Relaxed structures from a DFT study of the etch step (*C)3Si(OH) + HF(g) + H2O(g) → (*C)3SiF + H2O(g) + H2O(g) (HF replacing OH, with H2O as the proton's relay) on 4H-SiC(0001), with one OH on each top Si atom

They can include metastable forms, forms that only their symmetry keeps from distorting, and reference structures, such as a clean host or a free molecule. Many lattices were held, and may come from another functional. Learned potentials proposed many of the starting structures, and made any amorphous part.

A slab (48 C, 1 F, 27 H, 13 O and 48 Si atoms), relaxed in r2SCAN+rVV10 with the first 36 atoms held:
137
Lattice="10.6518 0 0 -5.3259 9.2248 0 0 0 27.5" pbc="T T F"
H 0 0 6
H 5.326 0 6
H 2.663 1.538 6
H 7.989 1.538 6
H 0 3.075 6
H 5.326 3.075 6
H -2.663 4.613 6
H 2.663 4.613 6
H 0 6.15 6
H 5.326 6.15 6
H -2.663 7.688 6
H 2.663 7.688 6
C 0 0 7.098
C 5.326 0 7.098
C 2.663 1.537 7.098
C 7.989 1.537 7.098
C 0 3.075 7.098
C 5.326 3.075 7.098
C -2.663 4.612 7.098
C 2.663 4.612 7.098
C 0 6.15 7.098
C 5.326 6.15 7.098
C -2.663 7.687 7.098
C 2.663 7.687 7.098
Si 3.551 0 7.729
Si 8.877 0 7.729
Si 0.888 1.537 7.729
Si 6.214 1.537 7.729
Si -1.775 3.075 7.729
Si 3.551 3.075 7.729
Si 0.888 4.612 7.729
Si 6.213 4.612 7.729
Si -1.775 6.15 7.729
Si 3.551 6.15 7.729
Si -4.438 7.687 7.729
Si 0.888 7.687 7.729
C 3.55 0.002 9.615
C 8.878 0.001 9.614
C 0.887 1.538 9.616
C 6.214 1.534 9.615
C -1.776 3.076 9.616
C 3.551 3.075 9.612
C 0.887 4.612 9.616
C 6.214 4.612 9.615
C -1.776 6.151 9.616
C 3.551 6.151 9.614
C -4.437 7.688 9.616
C 0.887 7.685 9.616
Si 0 0 10.246
Si 2.662 1.54 10.243
Si 7.991 1.538 10.243
Si -0.002 3.075 10.248
Si 5.326 3.073 10.24
Si -2.662 4.614 10.246
Si 2.664 4.613 10.24
Si -0.002 6.148 10.247
Si 5.327 6.15 10.243
Si -2.662 7.69 10.246
Si 2.664 7.69 10.242
Si -0.001 9.221 10.245
C 2.661 1.542 12.124
C 7.991 1.54 12.125
C -0.001 3.074 12.134
C 5.325 3.069 12.118
C -2.662 4.617 12.129
C 2.665 4.615 12.118
C -0.001 6.145 12.132
C 5.328 6.149 12.123
C -2.661 7.693 12.13
C 2.665 7.693 12.121
C -5.326 9.224 12.13
C -0.002 9.218 12.128
Si 1.78 6.154 12.75
Si 1.776 0.007 12.763
Si 7.1 0.005 12.757
Si 4.437 1.532 12.756
Si 9.764 1.535 12.77
Si 1.777 3.083 12.761
Si 7.099 3.077 12.753
Si -0.889 4.607 12.775
Si 4.442 4.608 12.75
Si -3.55 6.157 12.761
Si -0.888 7.679 12.771
Si 4.439 7.684 12.761
C 7.102 0.015 14.646
C 4.44 1.521 14.644
C 7.099 3.082 14.634
C 4.45 4.602 14.634
C 1.79 6.163 14.628
C 1.781 0.018 14.654
C -0.883 1.53 14.668
C 1.781 3.094 14.652
C -0.891 4.603 14.682
C -3.547 6.168 14.651
C -0.884 7.669 14.679
C 4.441 7.678 14.654
Si 2.683 4.629 15.245
Si 2.675 1.56 15.26
Si 7.993 1.557 15.26
Si 0.015 3.064 15.288
Si 5.332 3.059 15.251
Si 7.97 4.624 15.258
Si 0.029 6.137 15.264
Si 5.329 6.142 15.257
Si -2.66 7.705 15.273
Si 2.67 7.707 15.253
Si -5.314 9.212 15.27
Si 0.011 9.215 15.262
O 2.783 1.634 16.909
O 8.068 1.64 16.904
O 0.224 3.032 16.915
O 5.392 2.998 16.903
O 2.671 4.694 16.904
O 7.8 4.744 16.888
O 0.183 6.133 16.921
O 5.278 6.112 16.911
O -2.603 7.804 16.931
O 2.762 7.775 16.902
O -5.182 9.135 16.915
O 0.127 9.178 16.914
H 0.981 5.634 17.195
H 7.217 1.814 17.335
H 2.003 2.053 17.316
H 4.588 2.604 17.284
H 3.409 5.218 17.262
H 5.969 5.529 17.273
H 1.968 8.158 17.31
H -3.392 8.263 17.276
H 4.675 8.798 17.358
H -0.69 8.898 17.356
H 8.135 4.05 17.487
H -0.509 3.009 17.556
H -0.784 6.165 18.296
H -2.223 6.375 18.692
F -1.582 3.631 18.919
H -1.494 4.643 19.066
O -1.396 6.032 19.062
